Simulation summary

[DFT (r2SCAN)] SrPt5Au7 in Imm2: mean interband ε″ (800–2500 nm) = 42
[DFT (r2SCAN)] Y2MnAuC in P4/mmm: mean interband ε″ (800–2500 nm) = 23
[DFT (r2SCAN)] LaRh4Sn6 in No. 121: mean interband ε″ (800–2500 nm) = 16
[DFT (r2SCAN)] La4IrSn3 in No. 25: mean interband ε″ (800–2500 nm) = 27
[DFT (r2SCAN)] Zr6IrZn5 in Cmmm: mean interband ε″ (800–2500 nm) = 40
[DFT (r2SCAN)] SrIn2Ga2 in No. 139: mean interband ε″ (800–2500 nm) = 26
[DFT (r2SCAN)] Pd5Pt2Cu in No. 71: mean interband ε″ (800–2500 nm) = 49
[DFT (r2SCAN)] Sc5Sb in Cmmm: mean interband ε″ (800–2500 nm) = 34
[DFT (r2SCAN)] HfMn2Ge2 in No. 139: mean interband ε″ (800–2500 nm) = 30
[DFT (r2SCAN)] L10 PdZn in No. 123: mean interband ε″ (800–2500 nm) = 14
[DFT (r2SCAN)] TiPt2Cu in No. 59: mean interband ε″ (800–2500 nm) = 30
[DFT (r2SCAN)] La4IrSn2 in No. 12: mean interband ε″ (800–2500 nm) = 24